Calculated properties

Within PBEsol, C4H14Cl2CoN2O6 [P21/c] is found to have a min. optical phonon freq. at Γ (imag. as negative) of 51.12 cm^-1. TaWMo2Co12 [P-6m2] (biaxially strained by -2% in the (0001) plane) was studied in r2SCAN, where its computed E_gap equals 0.00 eV. W4SeTe7 [Pm] (+1.6% axial strain in the [100] direction) was studied in LDA, where its computed E_gap equals 0.68 eV. Within PBEsol+SOC, Na2NiH4 [I4/mmm] is found to have a density of states N(E) averaged over approximately E_F ± 0.2 eV of 0.142 states/eV per atom. Within PBEsol, CoNi3Se4 [P-43m] (biaxially strained by -1% in the (110) plane) is found to have a density of states N(E) averaged over approximately E_F ± 0.2 eV of 0.771 states/eV per atom, a spin polarization P close to the Fermi level of 30.15 %, a highest spin moment of any atom of 0.985 μB, an orbital moment of the most magnetic element of 0.037 μB, an energy relative to the unstrained structure of 0.905 meV per atom and a mean in-plane stress σ_∥ (positive = tensile) of -0.759 GPa. TlCaSbBr6 [P312] was studied in HSE06, where its computed E_gap equals 3.39 eV. MnAl2 [P4/mmm] was studied in LDA (remark: doubtful), where its volume per atom equals 15.0 Å³/atom. Ag5Pd5Sn2 [Pmmm] was studied in r2SCAN, where its volume per atom equals 16.9 Å³/atom.